First-principles data

[r2SCAN] Zr3Ti2Sn3 (space group P63/mcm): shortest Ti–Ti distance = 2.80 Å, shortest Ti–Sn bond length = 2.90 Å, shortest Zr–Sn bond length = 2.91 Å